DFT results

A surface Mo atom (bonded to O and 10 Mo, and to C of the adsorbate; 1.1 Å below the adsorbate-free surface's top heavy atom) beside intact adsorbed benzaldehyde on Mo(110), with half a layer of O in threefold hollows (2×1) (coverage 0.89 per nm²) was studied in r2SCAN on r2SCAN+rVV10 geometries, where its Bader charge on Mo in the ground state equals 0.51 e and its atoms-in-molecules (AIM) charge on Mo with the core vacancy present and its charge counted equals 0.05 e.